First-principles data

Formula, Space group, Case, Functional, Remark, Result
BaMgAsH, P4/nmm, -, SevenNet-0 (machine-learned potential), -, elastic stiffness constant C44 22.73 GPa; ν (Hill average) 0.288; vL (polycrystal) 4.030 km/s; aggregate shear-wave velocity VS 2.199 km/s; Debye temperature from elastic wave velocities 254.2 K
HfNi7, No. 187, -, PET-OMat-S (machine-learned potential), -, elastic stiffness constant C44 57.66 GPa; ν (Hill average) 0.341; vL (polycrystal) 5.157 km/s; aggregate shear-wave velocity VS 2.536 km/s; Debye temperature from elastic wave velocities 372.3 K
CoNi3Cu2, P3m1, -, EAM (force field), -, elastic stiffness constant C44 61.80 GPa; ν (Hill average) 0.293; vL (polycrystal) 5.264 km/s; aggregate shear-wave velocity VS 2.848 km/s; Debye temperature from elastic wave velocities 422.3 K
Pb3SnSeTe3, No. 160, -, MACE-MPA-0 (machine-learned potential), -, elastic stiffness constant C44 24.24 GPa; ν (Hill average) 0.282; vL (polycrystal) 2.844 km/s; aggregate shear-wave velocity VS 1.568 km/s; Debye temperature from elastic wave velocities 161.5 K
half-Heusler ThRhSb, -, -, DFT (PBEsol), -, elastic stiffness constant C44 37.08 GPa; ν (Hill average) 0.332; vL (polycrystal) 4.264 km/s; aggregate shear-wave velocity VS 2.139 km/s; Debye temperature from elastic wave velocities 246.2 K
Ti4CrS4, No. 87, -, MACE-MPA-0 (machine-learned potential), -, elastic stiffness constant C44 60.55 GPa; ν (Hill average) 0.308; vL (polycrystal) 6.352 km/s; aggregate shear-wave velocity VS 3.346 km/s; Debye temperature from elastic wave velocities 441.7 K
Rb2SeBr6, No. 225, using the Rb2SeCl6 cell parameters, HSE06 hybrid DFT, -, elastic stiffness constant C44 15.92 GPa; ν (Hill average) 0.309; vL (polycrystal) 3.091 km/s; aggregate shear-wave velocity VS 1.626 km/s; Debye temperature from elastic wave velocities 175.1 K
SrSc2S4, No. 97, using the SrAl2S4 cell parameters, r2SCAN meta-GGA, -, elastic stiffness constant C44 -24.85 GPa
ordered RhIn0.2Al0.8, No. 123, -, PET-OMAD-S (machine-learned potential), -, elastic stiffness constant C44 97.00 GPa; ν (Hill average) 0.292; vL (polycrystal) 5.775 km/s; aggregate shear-wave velocity VS 3.131 km/s; Debye temperature from elastic wave velocities 434.3 K
ScPt2Zn, P4/mmm, -, MACE-MPA-0 (machine-learned potential), -, elastic stiffness constant C44 60.27 GPa; ν (Hill average) 0.376
Ti2MnRh2PdGa2, No. 115, -, PET-OMat-S (machine-learned potential), -, elastic stiffness constant C44 97.57 GPa; ν (Hill average) 0.319; vL (polycrystal) 5.592 km/s; aggregate shear-wave velocity VS 2.884 km/s; Debye temperature from elastic wave velocities 398.0 K
Ga2InAs2Sb, No. 156, -, GAM, "doubtful: differences from other cells or methods may come from unequal k-meshes, smearings or other settings", elastic stiffness constant C44 24.16 GPa
TiW5Al2, P-4m2, -, SevenNet-l3i5 (machine-learned potential), -, elastic stiffness constant C44 68.61 GPa; ν (Hill average) 0.331; vL (polycrystal) 4.894 km/s; aggregate shear-wave velocity VS 2.459 km/s; Debye temperature from elastic wave velocities 327.9 K
V5MoFe4, No. 123, -, PET-OMat-S (machine-learned potential), -, elastic stiffness constant C44 65.51 GPa; ν (Hill average) 0.346; vL (polycrystal) 6.151 km/s; aggregate shear-wave velocity VS 2.986 km/s; Debye temperature from elastic wave velocities 430.6 K
In2ScPd3, No. 123, -, PET-OMat-S (machine-learned potential), -, elastic stiffness constant C44 42.52 GPa; ν (Hill average) 0.370; vL (polycrystal) 3.982 km/s; aggregate shear-wave velocity VS 1.811 km/s; Debye temperature from elastic wave velocities 231.3 K
Ta2W2Ru, I4/mmm, -, PET-OMat-S (machine-learned potential), -, elastic stiffness constant C44 101.4 GPa; ν (Hill average) 0.322; vL (polycrystal) 4.841 km/s; aggregate shear-wave velocity VS 2.483 km/s; Debye temperature from elastic wave velocities 325.3 K
La2RhGa4Ge2, No. 139, -, MACE-MPA-0 (machine-learned potential), -, elastic stiffness constant C44 39.52 GPa; ν (Hill average) 0.244; vL (polycrystal) 4.361 km/s; aggregate shear-wave velocity VS 2.538 km/s; Debye temperature from elastic wave velocities 300.1 K
Sc2RuIr, Fm-3m, -, r2SCAN meta-GGA, -, elastic stiffness constant C44 69.95 GPa; ν (Hill average) 0.296; vL (polycrystal) 5.299 km/s; aggregate shear-wave velocity VS 2.852 km/s; Debye temperature from elastic wave velocities 373.3 K
Zr2RuPt3Si4, No. 115, -, PET-OMAD-S (machine-learned potential), -, elastic stiffness constant C44 62.69 GPa; ν (Hill average) 0.360; vL (polycrystal) 5.029 km/s; aggregate shear-wave velocity VS 2.354 km/s; Debye temperature from elastic wave velocities 314.8 K
Cr6AgSe8, No. 148, -, PET-OMat-S (machine-learned potential), -, elastic stiffness constant C44 36.56 GPa; ν (Hill average) 0.281; vL (polycrystal) 4.148 km/s; aggregate shear-wave velocity VS 2.291 km/s; Debye temperature from elastic wave velocities 287.3 K
Ta2OsIr2NiZn2, P-4m2, -, PET-OMat-S (machine-learned potential), doubtful: it relaxed to a cell whose proportions differ from the given one's by over 8%, elastic stiffness constant C44 115.3 GPa; ν (Hill average) 0.352; vL (polycrystal) 4.559 km/s; aggregate shear-wave velocity VS 2.180 km/s; Debye temperature from elastic wave velocities 297.4 K
Sc6RuSe2, No. 189, -, MACE-MPA-0 (machine-learned potential), -, elastic stiffness constant C44 54.06 GPa; ν (Hill average) 0.324; vL (polycrystal) 4.915 km/s; aggregate shear-wave velocity VS 2.506 km/s; Debye temperature from elastic wave velocities 307.7 K
WRu8, No. 139, -, GFN1-xTB (tight binding), -, elastic stiffness constant C44 183.6 GPa; ν (Hill average) 0.232; vL (polycrystal) 5.681 km/s; aggregate shear-wave velocity VS 3.355 km/s; Debye temperature from elastic wave velocities 454.8 K
Pt8Cu, No. 139, -, PET-OMat-S (machine-learned potential), -, elastic stiffness constant C44 78.98 GPa; ν (Hill average) 0.385; vL (polycrystal) 3.934 km/s; aggregate shear-wave velocity VS 1.702 km/s; Debye temperature from elastic wave velocities 230.9 K